At the PBE level, monoclinic Si4Ge2CSn (Cm, no. 8) shows a mean distance from Ge to its 4 nearest neighbours of 2.426 Å and a mean distance from C to its 4 nearest neighbours of 2.130 Å.
According to PBEsol, monoclinic ordered MgSi0.5Ge0.5O3 (Cm, no. 8) (remark: doubtful) has a mean distance from Ge to its 4 nearest neighbours of 1.764 Å.
According to LDA, orthorhombic Si2GeO6 (C222, no. 21) has a mean distance from Ge to its 4 nearest neighbours of 1.720 Å.
According to r²SCAN, monoclinic GeSi3C3Sn (Pm, no. 6) has a mean distance from Ge to its 4 nearest neighbours of 2.292 Å.